Calculated properties

When HfGeSi2O8 (No. 119) is calculated with MS2, the E_form is -2.64 eV per atom.
We ran TPSS on Al2Si2O7 (No. 15) (remark: doubtful: it includes the strain energy of another functional's geometry) and found that its E_form is -2.98 eV per atom. Experiment gives Al2Si2O7 (metakaolinite) a formation enthalpy of -792.7 kcal/mol, or -3.125 eV/atom (298 K).
We ran PET-OMAD-S (machine-learned potential) on Nb2ZrCN2 (No. 156) and found that its E_form is -1.21 eV per atom.
We ran PET-OMat-S (machine-learned potential) on Pb3Hg3S2Se4 (P4mm) and found that its E_form is -0.26 eV per atom.
When CuPt-ordered InAs0.5Sb0.5 is calculated with PET-OMat-S (machine-learned potential), the E_form is -0.15 eV per atom.
When Nb2S5 (No. 139) is calculated with RPBE (remark: doubtful: it includes the strain energy of another functional's geometry), the E_form is -0.49 eV per atom.
We ran PW91 on NbTaO5 (No. 107) and found that its E_form is -2.77 eV per atom.
When MnHfO3 (R3c) is calculated with PBE, the E_form is -2.66 eV per atom.
We ran r²SCAN+rVV10 on Au2AgSn (Amm2) (remark: doubtful: it includes the strain energy of another functional's geometry) and found that its E_form is -0.04 eV per atom.
When ordered Ta0.25Nb0.75As0.5P0.5 (No. 25) is calculated with PBEsol, the E_form is -0.88 eV per atom.
We ran PBE+U on Na2MnSiO5 (P4/nmm) and found that its E_form is -2.34 eV per atom.
When Al3In3PAs5 (No. 156) is calculated with PET-OMat-S+D3(BJ) (machine-learned potential), the E_form is -0.27 eV per atom.